Simulation summary

r²SCAN run on TiPd2NiGe2 (No. 115) finished: computed energy gap = 0.0 eV
r²SCAN run on Ti4CoNiAl5 (Pm), -3% biaxial strain in the (010) plane finished: a-axis lattice constant = 6.595 angstrom, unit-cell parameter b = 3.049 angstrom, c lattice constant = 8.109 angstrom, D_calc = 4.535 g/cm3, average nearest-neighbor distance ⟨dNN⟩ = 2.457 angstrom, smallest first-neighbour distance of nickel = 2.393 angstrom
r²SCAN run on LaZrC2 (R-3m) finished: D_calc = 6.466 g/cm3, average nearest-neighbor distance ⟨dNN⟩ = 2.470 angstrom, a-axis lattice constant = 3.527 angstrom, c lattice constant = 18.18 angstrom, mean distance d_avg of the 3 nearest atoms from the C site = 2.393 angstrom
HSE06 run on Cs2AuH5 (No. 107), -3% (001) biaxial strain finished: εzz (z normal to the (001) plane) = 2.704 %
WC run on hexagonal BaTiSe3 (remark: doubtful) finished: DOS within ~0.2 eV of EF = 0.372 states/eV per atom
r²SCAN run on Hf3TaAl2C2 (No. 156) finished: cell volume per atom = 16 Å^3/atom
r2SCAN+D3(BJ) run on Sb2AsSe2 (No. 12) finished: cell volume per atom = 26 Å^3/atom
SevenNet-0 (machine-learned potential) run on Rb2LiNiF6 (No. 225) finished: cell volume per atom = 14 Å^3/atom
WC run on CdSnZnSe3 (No. 156) (remark: doubtful: it includes the strain energy of another functional's geometry) finished: formation energy = -0.4 eV/atom
N12 run on Cu2BiAlSe4 (No. 121) finished: directionally averaged hole effective mass (harmonic mean) = 0.533 m_e
r²SCAN run on In3GaTe3Se (No. 8), uniaxially strained by -0.75% along [010] finished: DOS within ~0.2 eV of EF = 0.400 states/eV per atom, strain energy = 0.297 meV/atom, σ (uniaxial, tension positive) = -0.378 GPa
PBEsol run on Cr2Ru3Rh3Hg4 (No. 47), with the lattice vectors of Cr2Ru3Rh3Zn4 finished: DOS within ~0.4 eV of EF = 0.964 states/eV per atom, spin polarization P close to the Fermi level = 30.57 %, maximum spin magnetic moment on a single atom = 1.276 Bohr magnetons
mTASK run on InAl2P2As (No. 44) finished: computed energy gap = 2.5 eV
HSE06 run on SrTiH4 (No. 166), P = 4 GPa finished: computed energy gap = 0.0 eV
EAM (force field) run on WAg (No. 221), P = 9 GPa finished: cell volume per atom = 16 Å^3/atom
Stillinger-Weber (force field) run on CdHgZnS3 (No. 156) finished: bulk elastic modulus = 78 GPa
rigid-ion Morse (force field) run on BaSrSnO4 (No. 36) (remark: doubtful) finished: cell volume per atom = 16 Å^3/atom
r²SCAN run on Na2MgIBr3 (No. 71), P = 1.5 GPa finished: median energy of optical excitations = 8.452 eV
r²SCAN run on CoPd2PtTe6 (No. 148), P = 1.5 GPa finished: volume change = -1.962 %
HSE06 run on Zn2Hg4SSe5 (P3m1) finished: computed energy gap = 0.3 eV
MS-PBEl run on TaOsP (Pnma) (remark: doubtful: it includes the strain energy of another functional's geometry) finished: formation energy = -0.5 eV/atom
LAK run on ZrCd3 (Pm-3m) finished: DOS within ~0.2 eV of EF = 0.806 states/eV per atom, average Fermi velocity = 4.066 10⁵ m/s
GAM run on MnNi4Ge6 (No. 121) (remark: doubtful: it relaxed to a cell whose proportions differ from the given one's by over 8%) finished: formation energy = -0.1 eV/atom
r²SCAN run on Fe5In (No. 65) finished: D_calc = 8.210 g/cm3, average nearest-neighbor distance ⟨dNN⟩ = 2.503 angstrom, a-axis lattice constant = 4.150 angstrom, unit-cell parameter b = 12.20 angstrom, c lattice constant = 3.148 angstrom, mean distance d_avg of the 14 nearest atoms from the In site = 2.790 angstrom